Calculated properties

DFT (r2SCAN) gives Cr3V3As2 (R32, #155) a mean net atomic charge of V from Bader analysis of 0.70 e, a mean net atomic charge of Cr from Bader analysis of 0.19 e and a mean net atomic charge of As from Bader analysis of -1.34 e.
r2SCAN+rVV10 gives SnPbLi2Br6 (R3, #146) a mean net atomic charge of Li from Bader analysis of 0.91 e, a mean net atomic charge of Pb from Bader analysis of 1.22 e, a mean net atomic charge of Sn from Bader analysis of 1.21 e and a mean net atomic charge of Br from Bader analysis of -0.71 e.
r2SCAN+rVV10 predicts that Hf4PTe5 (C2/m, #12) has a mean net atomic charge of Hf from Bader analysis of 1.71 e, a mean net atomic charge of P from Bader analysis of -2.11 e and a mean net atomic charge of Te from Bader analysis of -0.94 e.
DFT (r2SCAN) predicts that K2SiO2N2H4 (P2_1/c, #14) has a mean net atomic charge of K from Bader analysis of 0.85 e, a mean net atomic charge of Si from Bader analysis of 3.24 e, a mean net atomic charge of O from Bader analysis of -1.63 e, a mean net atomic charge of N from Bader analysis of -1.61 e and a mean net atomic charge of H from Bader analysis of 0.38 e.
DFT (r2SCAN) predicts that Ni3Fe (Imm2, #44) has a mean net atomic charge of Fe from Bader analysis of 0.40 e and a mean net atomic charge of Ni from Bader analysis of -0.13 e.
r2SCAN+rVV10 gives CsEuHgTe3 (Cmcm) a mean net atomic charge of Cs from Bader analysis of 0.78 e, a mean net atomic charge of Eu from Bader analysis of 1.54 e, a mean net atomic charge of Hg from Bader analysis of 0.02 e and a mean net atomic charge of Te from Bader analysis of -0.78 e.
DFT (r2SCAN) gives Mn2EuGeN (Cmcm, #63) a mean net atomic charge of Eu from Bader analysis of 1.49 e, a mean net atomic charge of Mn from Bader analysis of 0.66 e, a mean net atomic charge of Ge from Bader analysis of -1.18 e and a mean net atomic charge of N from Bader analysis of -1.63 e.
DFT (r2SCAN) predicts that Ca3InN (Pm-3m) has a mean net atomic charge of Ca from Bader analysis of 1.35 e, a mean net atomic charge of In from Bader analysis of -1.99 e and a mean net atomic charge of N from Bader analysis of -2.06 e.
r2SCAN+rVV10 predicts that ordered Mg0.8Cd0.2Se (P3m1, #156) has a mean net atomic charge of Mg from Bader analysis of 1.65 e, a mean net atomic charge of Cd from Bader analysis of 0.82 e and a mean net atomic charge of Se from Bader analysis of -1.48 e.
DFT (r2SCAN) predicts that Ni3La3Si7 (Amm2, #38) has a mean net atomic charge of La from Bader analysis of 1.47 e, a mean net atomic charge of Ni from Bader analysis of -0.74 e and a mean net atomic charge of Si from Bader analysis of -0.31 e.
DFT (r2SCAN) gives Al2PtLi2 (R-3m, #166) a mean net atomic charge of Li from Bader analysis of 0.84 e, a mean net atomic charge of Pt from Bader analysis of -4.09 e and a mean net atomic charge of Al from Bader analysis of 1.20 e.
DFT (r2SCAN) predicts that Ta5W4Ru (P4/mmm) has a mean net atomic charge of Ta from Bader analysis of 0.81 e, a mean net atomic charge of W from Bader analysis of -0.70 e and a mean net atomic charge of Ru from Bader analysis of -1.22 e.
DFT (r2SCAN) predicts that Cu5SiSb (P4/mmm, #123) has a mean net atomic charge of Cu from Bader analysis of 0.02 e, a mean net atomic charge of Si from Bader analysis of 0.08 e and a mean net atomic charge of Sb from Bader analysis of -0.16 e.
DFT (r2SCAN) predicts that Mn3Pr2Sb4S12 (P-1, #2) has a mean net atomic charge of Pr from Bader analysis of 1.96 e, a mean net atomic charge of Mn from Bader analysis of 1.27 e, a mean net atomic charge of Sb from Bader analysis of 1.29 e and a mean net atomic charge of S from Bader analysis of -1.08 e.
DFT (r2SCAN) predicts that Ni5Cu (P4/mmm) has a mean net atomic charge of Ni from Bader analysis of 0.00 e and a mean net atomic charge of Cu from Bader analysis of 0.02 e.
r2SCAN+rVV10 gives InCs4AsCl12 (P4/mmm, #123) a mean net atomic charge of Cs from Bader analysis of 0.87 e, a mean net atomic charge of In from Bader analysis of 1.72 e, a mean net atomic charge of As from Bader analysis of 1.83 e and a mean net atomic charge of Cl from Bader analysis of -0.59 e.